First-principles data

Crystal & Space group & System & Theory & Remark & Result \\
\hline
BaAl2TiO6 & P4/mmm & on the lattice of BaAl2HfO6 & TASK & - & average electron effective mass 1.27 m_0 \\
C20H20AsF6O4S12 & P-1 & at 1 GPa & OFR2 & - & density of electronic states g(E) within roughly 0.4 eV on either side of the Fermi level 0.070 states/eV per atom \\
trigonal ZrTaNb & No. 156 & -1.2% isotropic strain within the (0001) plane & SevenNet-0 (machine-learned potential) & - & average volume per atom 19.5 Å^3/atom \\
AuMn$_{3}$N & #115 & biaxially strained by -3% in the (110) plane & MACE-MPA-0 (machine-learned potential) & doubtful & strain energy per atom 18.89 meV/atom; average in-plane normal stress (+ tensile, − compressive) -8.284 GPa \\
orthorhombic TaSi$_{5}$Ge$_{6}$ & No. 21 & - & GFN1-xTB (tight binding) & - & average volume per atom 23.0 Å^3/atom \\
tetragonal ScZrRuIn & No. 99 & - & RPA@r2SCAN & - & ΔE$_{f}$ -0.54 eV atom⁻¹ \\
HfZrIr2Co2In2 & P-4m2 & -1.6% biaxial strain in the (001) plane & DFT (LDA) & doubtful & average volume per atom 15.5 Å^3/atom \\
tetragonal Mg$_{2}$Au$_{2}$Ga & No. 127 & - & PET-MAD-S 1.6 (machine-learned potential) & - & elastic Debye temperature θ$_{D}$ 199.5 K \\
CsMnVF6 & P312 & - & hybrid DFT (HSE06) & - & magnetic moment 0.78 μB per atom \\
BiNS2F6 & Cmmm & - & HSE06+D3 & - & calculated E$_{g}$^dir 3.059 eV \\
triclinic CdHgV$_{2}$O$_{6}$ & No. 1 & ordered P1 structure with 50% unlike-atom pairs & DFT-PBEsol & - & ΔE$_{f}$ -1.86 eV atom⁻¹ \\
monoclinic C$_{4}$H$_{4}$N$_{8}$O$_{2}$ & No. 14 & P = 3 GPa & PET-OMAD-S+D3(BJ) (machine-learned potential) & - & lowest optical-branch frequency at the BZ center (negative for an imaginary mode) 64.43 cm-1 \\